Computed values

V_As near the In0.5Ga0.5As/InP(001) interface, with the In0.5Ga0.5As pseudomorphic, 6.6 Å deep in In0.5Ga0.5As from interface 1, site coordinated by 2 Ga and 2 In / DFT-r2SCAN (remark: one site in one model; one charge is only metastable; not converged with the cell's size; the same calculation in HSE06 missed its lab check) / (+1/-1) charge transition level above the VBM of In0.5Ga0.5As: 0.49 eV / (0/-1) charge transition level above the VBM of In0.5Ga0.5As: 0.46 eV / (-1/-2) charge transition level above the VBM of In0.5Ga0.5As: 0.87 eV
intermediate species in Si–Ge bond rupture via HF attack on Si(OH)F2-GeH3 (a molecular model of SiGe) in aqueous medium, 3 further explicit waters, etchant at 1 mol/L, associative path; at this point: adduct / ωB97M-V/SMD//B3LYP-D4 / Si(central)–Ge(leaving) Wiberg index: 0.87 / IAO partial charge of the central Si: 1.69 e / net atomic charge of the leaving Ge from IAO population analysis: 0.12 e
bare MgO(100), surface Mg atom (bonded to 5 O, and to F of the adsorbate; 2.2 Å below the adsorbate-free surface's top heavy atom; one of 2 alike) beside reacted hexafluorobutadiene (split into C4F5 (on Mg and O) and F (on Mg)), coverage 0.71 per nm² / PBEsol ΔSCF on r²SCAN+rVV10 geometries (remark: its lab check passed, but had no case like this; other products may be lower) / Mg 2p3/2 relative binding energy (substrate line set to zero): 0.37 eV
zinc-blende ZnS (space group F-43m), Hf dopant on a Zn site / DD-RSH-CAM / shortest Hf–S bond length, q = +2: 2.39 Å / off-centre displacement of the Hf atom at charge +2: 0.06 Å / shortest Hf–S bond length, q = +1: 2.44 Å / off-centre displacement of the Hf atom at charge +1: 0.03 Å / shortest Hf–S bond length, q = 0: 2.45 Å / off-centre displacement of the Hf atom at charge 0: 0.03 Å
unmodified iridium (111), ordered monolayer of the sulfonic acid C6H6O3S (R-SO3H → RSO3* + ½ H2, R = phenyl), 2-molecule cell, 3.93 molecules/nm² / rev-vdW-DF2 (remark: this kind of calculation missed its lab check; such changes were mostly too negative) / work function difference (coated minus uncoated): -3.19 eV
hydroxyl-covered (0001) face of alpha-Al2O3 with 15.3 bridged OH groups/nm², band of the antisymmetric C-H stretch of CH3 bonded to N (the higher in wavenumber of 2 such; 2 modes per cell) at the reacting site before the step O-H* + O-SiMe2(NMe2)* → (O)2SiMe2* + HNMe2 (earlier: SiMe2(NMe2)2 binds at O-H and loses NMe2 as HNMe2), lateral cell size 1.4 nm² / DFT-PBEsol (remark: not checked against measurements) / per-cell infrared absorption intensity for light polarized normal to the surface: 0.4 km/mol
reactant complex of the gas-phase ligand exchange Ir(EtCp)(cod) + AlCl3 → Ir(cod)Cl + Al(EtCp)Cl2, singlet; cod: 1,5-cyclooctadiene / PW6B95-D3(BJ)//ωB97X-D3(BJ) (remark: not checked against measurements) / enthalpy at 298 K with respect to the infinitely separated reactants: -73.7 kJ mol⁻¹
aluminium nitride, complex of a B dopant on an Al site and a C dopant on a N site, charge 0, spin 1/2, about C1 symmetry, nucleus: N with 1 B at 1.66 Å and 3 Al at 1.91 to 1.92 Å, 2.66 Å from the atom with the most spin / PBEsol on HSE06 geometries / isotropic hyperfine parameter A_iso of ¹⁴N: 6.66 MHz / ¹⁴N anisotropic hyperfine constant b (A∥ = a + 2b): 2.29 MHz / ¹⁴N quadrupole coupling constant e²qQ/h: 1.49 MHz / net spin within the atom's Voronoi cell: 0.043 electrons
calcium disilicide (space group R-3m), 0.2 at% Ca above stoichiometry / RPBE + transition-state theory with r²SCAN vibrations (remark: the same calculation in r2SCAN missed its lab check on diffusion in compounds; a lower path may exist) / log10 D of whole formula units (D in cm²/s, net transport, not tracer) at 300 °C, perpendicular to the c axis: -23.5 / log10 D of whole formula units (D in cm²/s, net transport, not tracer) at 400 °C, perpendicular to the c axis: -19.5
single layer of MoS2, one impact of a neutral 50 eV Ar atom, 75° off normal, 0 K slab, initial line of flight 1.74 and 1.81 Å from two S atoms of the top layer, depth z positive into the slab from the outermost host atom / r²SCAN molecular dynamics (remark: one trajectory, not a mean) / E_kin,slab(t = 0.8 fs): 0.00 eV / E_kin,slab(t = 5 fs): 0.00 eV / E_kin,slab(t = 9.2 fs): 0.00 eV / E_kin,slab(t = 13.4 fs): 0.00 eV / E_kin,slab(t = 17.6 fs): 0.00 eV / E_kin,slab(t = 21.8 fs): 0.00 eV
hydroxylated bixbyite In2O3(111), with 3.4 bridging OH per nm², reaction O-Ga(NMe2)2* + H2O → O-Ga(NMe2)(OH)* + HNMe2 (co-reactant's ligand exchange; following O-H* + Ga(NMe2)3 → O-Ga(NMe2)2* + HNMe2; the grafted Ga is bonded to two O of the surface), 1.78 nm² cell / r²SCAN+rVV10 / Ga-O bond length of the newly formed bond in the product: 1.84 Å
GeSe in non-crystalline form, reaction Ge-Ge + H2 → Ge-H + H-Ge of one molecule with one Ge-Ge bond, at a 2.55 Å bond chosen as representative, where the Ge under attack is bound to 2 Se and 2 Ge and the departing Ge to 3 Se and 1 Ge, the latter's back bonds at 105°, 115° and 132° to the bond / PBE0-D3(BJ) on r²SCAN+rVV10 geometries (remark: a learned potential made the glass; a higher saddle may lie on the way) / calculated Eg(Γ) at the transition state: 1.91 eV
wz-AlN:Mg,Si with 8.33% Mg and 8.33% Si as percentages of all cation sites, (0001) film with εxx = εyy = +2% in the film plane, one Al40Mg4Si4N48 SQS supercell, all dipoles reversed together via the layered hexagonal structure / DFT-r2SCAN (remark: the same calculation in r2SCAN+rVV10 missed its lab check; real films switch at far lower fields) / theoretical intrinsic coercivity from the steepest slope of the polarization-reversal path, forward: 30.1 MV/cm / intrinsic coercive field from the maximum slope of the switching path, backward: 30.2 MV/cm
the gas-phase ligand exchange PtH2(CH3)Cp + AlH3 → PtH3Cp + AlH2(CH3) / r²SCAN-D4 on a saddle from the learned potential OrbMol-v2 (remark: not checked against measurements; DFT didn't confirm this saddle) / electronic energy of the transition structure in step 2 of the 2-step singlet mechanism referenced to the isolated reactants: -43.2 kJ mol⁻¹
In3AlAs4 (space group P-43m), Rh on Al's site, an ordered alloy / r²SCAN+rVV10 / Bader charge on Rh for defect charge state q = +2: -0.04 e / Bader charge on Rh for defect charge state q = +1: -0.03 e
zinc-blende InAs (space group F-43m), Ni on In's site, neutral, 3 unpaired electrons, 1e20 defects/cm³ / PBEsol (partly with r²SCAN force constants) + T-matrix and Boltzmann transport (remark: the same calculation in r2SCAN missed its lab check; leaves out scattering by the defect's spin or reorientation; the change in the bonds probably reaches beyond the atoms calculated; from a small supercell, whose images affect the defect strongly; the host's gap nearly or wholly closes in this functional; sensitive to a small gap between the defect's levels) / LTC at 300 K with the defect modelled solely by its mass difference ΔM: 18.3 W/m·K / LTC at 300 K with the defect modelled solely by changes in interatomic force constants: 14.5 W/m·K